{"formula": "a-InGaZnO (In:Ga:Zn = 4:2:3) with one O atom replaced by F", "case": "O site originally coordinated by Ga (1.83 Å), Zn (2.03 Å) and In (2.18 Å)", "xc": "HISS", "remark": "a learned potential made the glass; not checked against measurements; one site in one model", "Fermi level, counted upwards from the conduction band minimum, at which the ion takes two electrons and parts into a neutral O vacancy and a distant ion (charge +1) [eV]": 0.57}